DFT results

## α-aluminum(III) oxide, Na_Al center, charge 0, spin 1, about C1 symmetry, nucleus: Al with 6 O at 1.78 to 2.03 Å, 1.96 Å from the atom with the most spin, mean of 2 alike
hybrid DFT (HSE06) results
remark: the isotropic part lacks core polarization
a_iso(²⁷Al): -7.68 MHz
axial part b of the aluminum-27 hyperfine interaction (A∥ = A_iso + 2b): 0.45 MHz

## wurtzite aluminium nitride (No. 186), Cr_Al center, charge +1, spin 1, about C3v symmetry, nucleus: Al with 4 N at 1.88 to 1.93 Å, 3.13 Å from the atom with the most spin, mean of 6 alike
r2SCAN on HSE06 geometries results
remark: the isotropic part lacks core polarization
a_iso(²⁷Al): 8.34 MHz
axial part b of the aluminum-27 hyperfine interaction (A∥ = A_iso + 2b): 0.96 MHz